Computed values

formula	symmetry	method	small-sphere absorption in water over the 400–700 nm range [μm²/μm³]	small-sphere absorption in water over the 700–1350 nm range [μm²/μm³]
As3GeRh4Sr2	P-4m2	r²SCAN	27	6.1
Y2MgPd	P4/mmm	r²SCAN	28	7.3
CaHfZn2	P4/mmm	r²SCAN	18	6.0
BaCuPd4Sb2	R-3m	r²SCAN	26	5.9
AgGa2La4	R-3m	r²SCAN	17	5.4
In4MgSn5	P4/mmm	r²SCAN	4.7	1.4
Dy3InC	Pm-3m	r²SCAN	11	4.6
In3Pd12Zr	P4/mmm	r²SCAN	14	4.3
TaW	C2/m	r²SCAN	13	5.2
B2C5Pr5	P4/ncc	r²SCAN	14	8.3
Mo6NbV	Amm2	r²SCAN	10	3.7
A15 Zr3Au	Pm-3n	r²SCAN	15	3.1